Within G0W0@ωB97X-D3(BJ)//ωB97X-D3(BJ), gaseous Ta(iPr)F4 (name: tetrafluoro(isopropyl)tantalum) (remark: not checked against measurements) is found to have a negative of the energy of occupied level 19 relative to vacuum, counted from the highest, degenerate levels grouped of 35.9 eV and a negative of the energy of occupied level 20 relative to vacuum, counted from the highest, degenerate levels grouped of 36.6 eV.